sphalerite ZnSe (applied [110]–[001] shear of +1.2%) was studied in DD-r2SCANH, where its calculated E_gap equals 2.56 eV. Experimentally, unstrained ZnSe (F-43m) has a band gap of 2.58 eV (298 K, direct).

Sr3SiS (space group Pm-3m) was studied in MACE-MPA-0 (machine-learned potential), where its heat of formation equals -0.72 eV/atom.

Ru₂LiNaO₆ (space group C2) was studied in DFT-r2SCAN, where its V/N equals 11.1 Å3/atom.

Within DFT-PBEsol, Ti2Pt8Zn3InGa2 (space group I4/mmm) is found to have a calculated E_gap of 0.00 eV.

Ni₂CaO₄ (space group P2/c) was studied in PBE+U, where its maximum local spin moment equals 1.180 μB.

Li₂InNaRb₄Te₄ (space group I4̄2m) was studied in DFT-r2SCAN, where its calculated minimum direct band gap equals 1.691 eV.

Mn₃CoFe₂ (space group P2/m) was studied in PET-OMat-S (machine-learned potential) (remark: not the ground state), where its lowest q = 0 optical phonon frequency ν_opt (minus sign if imaginary) equals 117.9 cm^-1.

ZnMo₂C (space group R3m) was studied in DFT-r2SCAN, where its heat of formation equals -0.05 eV/atom.